First-principles data

Nb2Mo2CN3 in P2/m by DFT (PBEsol) → lowest ω_opt(Γ) (< 0 if imaginary) 178.0 1/cm
TiZrSeTe3 in P1 by rVV10 → V/N 28.4 Å³/atom
LaRuFeP2 in I-4m2, substitutional Zr on the La site, on 1 of 5 sublattice sites by DFT (PBEsol) → density of states within about 0.4 eV of the Fermi energy 0.546 states/eV per atom
K2AgAuTe2 in P-6m2 by BEEF-vdW (remark: doubtful: it includes the strain energy of another functional's geometry) → formation energy per atom -0.67 eV atom⁻¹
Zn4S3Te in R3m, neutral Zn vacancy (site 1 of 4), relative to the pure elements, supercell of 32 atoms by HSE06 hybrid DFT (remark: doubtful: it includes the strain energy of another functional's geometry) → E_f 3.24 eV
Sr2Rh in Fm-3m, (110) face, t_film = 10.2 Å by SCAN+rVV10 → workfunction 2.90 eV
Ir3Co2 in R-3m by DFT (PBEsol) → V/N 12.8 Å³/atom
SrZrSe3 in Pnma, (010) face, t_film = 7.9 Å by HISS → electron affinity (EA) 3.68 eV
Pb2CdSTe2 in P-3m1 by PET-MAD-S 1.6 (machine-learned potential) → lowest ω_opt(Γ) (< 0 if imaginary) 39.42 1/cm
ZrPd2Cu in I4/mmm, (100) face, t_film = 3.9 Å by HSE06 hybrid DFT (remark: doubtful) → density of states within about 0.2 eV of the Fermi energy 0.764 states/eV per atom
ZrTi5N6 in P4/mmm, neutral N vacancy (site 2 of 4), 48-atom cell, from the pure elements by r2SCAN+SOC (remark: doubtful: it includes the strain energy of another functional's geometry) → E_f 3.26 eV
Ag4SbAs3Se4 in Pm by r2SCAN meta-GGA → V/N 26.6 Å³/atom
InSbTe2 in R3m, (11-20) face, t_film = 4.3 Å by sX-LDA → electron affinity (EA) 3.85 eV
Ga2AlP2Sb in Cm by HSE06 hybrid DFT → formation energy per atom -0.43 eV atom⁻¹
Sr4Nb3SbO14 in Cm by DFT-LDA (remark: doubtful: it includes the strain energy of another functional's geometry) → formation energy per atom -3.13 eV atom⁻¹
Cd4Se3Te in Pm, substitutional As on the Se site (site 3 of 3), on 1 of 12 sublattice sites by r2SCAN+D3(BJ)-ATM → theoretical largest spacing between adjacent energy levels near the Fermi level 0.796 eV, theoretical energy gap between occupied and unoccupied states 0.000 eV
Y4Pd2Ag in R-3m, (10-11) face, t_film = 8.4 Å by r2SCAN meta-GGA → workfunction 2.81 eV
SrAgAuSiTe3Se in P1 by PBEsol+D3(BJ) → theoretical band-gap energy 0.20 eV
BaSr2TeS2 in Cc by DFT (PBEsol) → polycrystalline P-wave velocity 4.153 km/s, transverse elastic wave velocity in the polycrystal 2.392 km/s, Debye temperature (elastic) 250.3 K
MgZrTiO5 in Cm by DFT (PBEsol) → theoretical largest spacing between adjacent energy levels near the Fermi level 3.002 eV, theoretical energy gap between occupied and unoccupied states 3.002 eV
AlSiS3 in P-31m by r2SCAN+D3(BJ) → elastic stiffness constant C33 35.45 GPa, elastic stiffness constant C44 5.06 GPa, Voigt-Reuss-Hill Poisson ratio ν_VRH 0.261
La5Ag3 in P4/mmm, (110) face, t_film = 8.0 Å by HSEsol → theoretical band-gap energy 0.00 eV
La3Ru2Zn9 in C2/m, substitutional Sr on the La site (17-fold site), on 1 of 6 sublattice sites by DFT (PBEsol) → ΔE_sub 0.97 eV
Cs5HF4 in I4/m, (110) face, t_film = 6.7 Å by r2SCAN+D3(BJ)-ATM+SOC (remark: doubtful: it includes the strain energy of another functional's geometry) → γ_surf 0.29 J/m2